{"compound": "cubic TaC", "space_group": "#225", "system": "in shear on (111) along [11-2], other stresses relaxed", "method": "r2SCAN", "strain normal to the plane (at 1.4% shear strain) [%]": 0.0, "strain normal to the plane (at 3.5% shear strain) [%]": 0.1, "strain normal to the plane (at 7% shear strain) [%]": 0.5, "strain normal to the plane (at 10.5% shear strain) [%]": 1.1}
{"compound": "Si", "space_group": "P63/mmc", "system": "hexagonal-diamond structure, in shear on (0001) along [1-100], other stresses relaxed", "method": "r2SCAN", "strain normal to the plane (at 1.4% shear strain) [%]": 0.0, "strain normal to the plane (at 3.5% shear strain) [%]": 0.0, "strain normal to the plane (at 7% shear strain) [%]": 0.0, "strain normal to the plane (at 10.5% shear strain) [%]": -0.1, "strain normal to the plane (at 14% shear strain) [%]": -0.1, "strain normal to the plane (at 17.5% shear strain) [%]": -0.2}